First-principles data

Compound  Space group  System  Theory  E_surf [J/m²]
Y2Te2S  Fddd  (013) surface  r²SCAN+rVV10  0.6